[PBE0-D3(BJ) on r²SCAN+rVV10 geometries] PSG with a 1:8 P:Si atomic ratio (modeled as Si32P4O74), reaction P=O + NH3 → P(NH2)-OH of one molecule with one P=O bond, for the bond with the lowest-lying transition state identified (remark: barely checked against measurements; the glass is a bond-switching model; probably about 0.2 eV too low, to judge by coupled cluster on molecules; includes the molecule's move from another atom, where it may react more easily): reaction barrier measured from the molecule's most stable state beside the bond = 1.65 eV
[rev-vdW-DF2//r²SCAN+rVV10] 2×2 Al adatom structure of clean AlN(000-1), neutral In atom on Al's site, 1.00 nm² simulation cell (remark: r2SCAN+rVV10 missed its lab check): segregation energy from the sixth atomic layer to an adatom's place (negative if favourable) = -1.70 eV, total-energy difference E_2nd layer − E_6th layer = -1.20 eV, ΔE_seg (L6 → L4), <0 favourable = -0.04 eV
[PBEsol ΔSCF on r²SCAN geometries] 2H-tungsten diselenide, vacancy–vacancy complex (v_W–v_W), 2H polytype, at the measured lattice, charge 0, atom: W with 6 Se at 2.47 to 2.55 Å, 3.2 Å from the defect (remark: such values missed their lab check, which had only other elements): W 4f core-electron binding energy shift (ΔCEBE) relative to the pristine lattice = 0.09 eV
[r²SCAN on r²SCAN+rVV10 geometries] hydroxyl-terminated α-Al2O3(0001) at a bridging OH coverage of 15.3 nm⁻², adsorbed product of the step O-AlEt2* + H2O → O-AlEt(OH)* + C2H6 (earlier: AlEt3 monomer binds at O-H and loses Et as C2H6), at a coverage of 0.73/nm² (remark: the product may have lower forms): ΔE_vac relative to the adsorbate-free surface = 0.38 eV
[rev-vdW-DF2] Si(CH3)3(N(CH3)2) adsorbed on Mo(110) (remark: this method missed its lab check): adsorption energy E_ads (negative = bound) = -1.11 eV, ΔE_form (ref. CH4(g), NH3(g), SiH4(g), H2(g)) = 1.10 eV
[B2GP-PLYP-D3(BJ)//ωB97X-D3(BJ)] RuOF + F⁻ channel of DEA to gaseous RuOF2 (remark: not checked against measurements; a ground state's spin is unsure; spin-contaminated): thermochemical threshold at 0 K = 0.92 eV
[rev-vdW-DF2] AlH3F* → AlH3* + F* on Ru(0001) (remark: this method missed its lab check): ETS − EIS, with the adsorbed reactant as initial state = 2.01 eV
[rev-vdW-DF2] Al-substituted tetragonal MoSi2(110) (one Mo site, 0.1 Å below the Mo/Si-terminated surface) (remark: this method missed its lab check on pure metals): E_sub (Al replacing Mo, solid Al and Mo as references) = 0.65 eV, segregation energy ΔE_seg referenced to a like site 4.6 Å beneath the surface (negative values favour this site) = -2.48 eV
[r²SCAN+rVV10//rev-vdW-DF2] the reaction Rh(acac)(cod)* → Rh(cyclo[CH2CH2CHCHCH2CHCHCH])(acac)* + H* on Rh(111) precovered with 10.2 H per nm², 1.57 nm² cell, acac: acetylacetonate, cod: 1,5-cyclooctadiene (remark: the same calculation in rev-vdW-DF2 missed its lab check on clean surfaces' barriers; the slab's lower magnetic state isn't used): ETS − EIS, with the adsorbed reactant as initial state = 0.88 eV
[ωB97M-V without VV10//ωB97X-D3(BJ)] gaseous Si(CF3)Cl3, name: trichloro(trifluoromethyl)silane: total dipole moment = 1.35 D
[ωB97M-V//ωB97X-D3(BJ)] an intermediate of the gas-phase silylation IrCp(CO)2 + SiH4 → Ir(SiH3)(CO)2 + CpH, singlet, whose only reacting bonds are the old Ir-C and the new Ir-Si (remark: not checked against measurements): relative enthalpy at 298 K (vs. separated reactants) = 20.5 kJ mol⁻¹
[r²SCAN+rVV10] polar orthorhombic (Pca21) Hf0.5Zr0.5O2 with Sc on 3.12% of the cation sites and Ta on 3.12% of the cation sites, zero external stress, random alloy modelled by one Hf15Zr15ScTaO64 SQS (remark: not checked against measurements): a-axis lattice parameter = 5.245 angstrom, unit-cell dimension along the b axis = 5.033 angstrom, c-axis lattice parameter = 5.058 angstrom
[HSE] diamond-cubic Ge [Fd-3m], interstitial B (remark: a lower state may be missing; the guest may have taken a host atom's site; a further charge may be stable; this method missed its lab check): most positive stable charge state = 1 e
[harmonic transition-state theory on rev-vdW-DF2] CH2CH* → CH2* + CH* on the Mo/N-terminated β-Mo2N(001) surface (remark: this method missed its lab check on barriers): log10 of the rate constant of the forward reaction in s⁻¹ at 200 °C = 4.7, log10 of the rate constant of the forward reaction in s⁻¹ at 300 °C = 6.1, log10 of the rate constant of the forward reaction in s⁻¹ at 400 °C = 7.1, base-10 logarithm of the per-site reverse rate constant in s⁻¹ at 300 °C and unit coverages = 0.6
[HSE06 on r²SCAN geometries] zinc oxide [P63mc], hexagonal wurtzite, shear plane (0001), shear direction [1-100], cell otherwise free to deform (remark: the same calculation in r2SCAN missed its lab check): estimated ideal shear strength (ISS) at the peak strain from r2SCAN = 9.37 GPa
[ωB97M-V/SMD//B3LYP-D4] intermediate in the aqueous cleavage of the Si-O bond of Si(OH)3-OSiH3 (a cluster model of SiO2) by acid hydrolysis with H3O⁺, 1 further explicit water, etchant at 1 mol/L, associative path; at this point: adduct: Wiberg index of the scissile Si–O bond to the leaving group = 0.46, net atomic charge of the silicon centre from intrinsic atomic orbitals = 1.91 e, net atomic charge of the leaving O from IAO population analysis = -0.85 e
[HSE06 (partly with r²SCAN force constants) + T-matrix and Boltzmann transport] 4H-silicon carbide, iron in an interstitial position, 4H structure, charge state -2, defect density 1e20 cm^-3, orientationally averaged, electron-phonon scattering not included (remark: the same calculation in r2SCAN missed its lab check on dopants that give free carriers; the defect's scattering is probably a little low; from a small supercell, whose images affect the defect strongly): phonon thermal conductivity at 200 K = 344 W m⁻¹ K⁻¹, phonon thermal conductivity at 400 K = 152 W m⁻¹ K⁻¹, phonon thermal conductivity at 600 K = 104 W m⁻¹ K⁻¹
[r²SCAN+rVV10] polar orthorhombic Hf0.5Zr0.5O2 (space group 29) with a cation-site Ti fraction of 6.25%, (111) thin film, in-plane biaxial strain -1%, one Hf15Zr15Ti2O64 quasirandom supercell, homogeneous ferroelectric switching along the Pbcm path in which O²⁻ penetrates the cation planes (remark: not checked against measurements): polarization reversal barrier = 128.5 meV per formula unit, relative energy of the reversed state (initial state = 0, dopants not redistributed) = -0.9 meV per formula unit, c-axis spontaneous polarization, half the polarization change on switching = 66.9 μC/cm², Ps (⊥ film plane) = 39.5 μC/cm²
[r²SCAN] In2O3 (Ia-3) at a substitutional Sn doping level of 1.9×10²¹/cm³ (6.25% of In positions), periodic supercell, dopant charge state q = 0, site next to 6 O, undoped r2SCAN cell parameters, site point group -3, SOC not included (remark: the same calculation in HSE06 missed its lab check; another form is close in energy, and other methods may prefer it): EF relative to the VB edge = 3.269 eV, increase in the optical gap ΔEg,opt = 1.647 eV, m*e,opt = 0.463 m_e, bare plasma energy = 2.39 eV
[LAK] LaPdCd2 [Cmcm], crystal structure from r2SCAN, cell edges a, c, b in order of increasing length: ρ₀λ product along a (constant mean free path approximation) = 14.2 ×10⁻¹⁶ Ω m², ρλ along the b axis at constant λ = 42.6 ×10⁻¹⁶ Ω m², c-axis ρ₀λ figure of merit in the constant-mean-free-path approximation = 26.0 ×10⁻¹⁶ Ω m², resistivity-mean free path product ρλ in the constant-λ approximation (from the orientationally averaged conductivity) = 22.7 ×10⁻¹⁶ Ω m²
[ωB97M(2)//PBE0-D3(BJ)] gas-phase reaction IrF3 → IrF2 + F (remark: not checked against measurements): bond dissociation enthalpy at 298 K = 302.2 kJ mol⁻¹
[r²SCAN ΔSCF on r²SCAN+rVV10 geometries] amorphous SiO2 with 4.1 OH per nm², C atom (bonded to 2 N, and to Si of the surface) of intact adsorbed 1,3-dimethylimidazol-2-ylidene, coverage 0.69 per nm² (remark: not checked against measurements; one small patch, and a learned potential made the glass; the surface is metastable, as it has a lower form; at best metastable, as a reacted form is lower): core-level C 1s binding-energy shift (relative to C bonded to 2 N in gaseous IMe) = 2.07 eV, initial-state part of the C 1s shift (relative to C bonded to 2 N in gaseous IMe) = 2.87 eV, final-state (screening) part of the C 1s shift (relative to C bonded to 2 N in gaseous IMe) = -0.80 eV
[PBEsol on r²SCAN geometries] tungsten disilicide [I4/mmm], copper on the tungsten site, rich limits from the elemental reference phases or the onset of spontaneous vacancy formation, neglecting secondary compound phases (remark: not checked against measurements; may not be converged with the cell's size): Cu impurity formation energy in the W-rich limit, referenced to bulk Cu = 2.88 eV, Cu impurity formation energy in the Si-rich limit, referenced to bulk Cu = 1.54 eV
[LDA] wurtzite Al0.75Sc0.25N with Mg on 6.25% of the cation sites and compensating vacancies on 2.08% of the N sites, stress-free, one quasi-random Al33Sc12Mg3N47 cell, uniform polarization reversal through the layered hexagonal structure (remark: the same calculation in r2SCAN+rVV10 missed its lab check; real films switch at far lower fields): intrinsic coercive field from max. dE/dP along the path, forward switching = 11.3 MV/cm, Ec (intrinsic, max. path slope, backward) = 8.4 MV/cm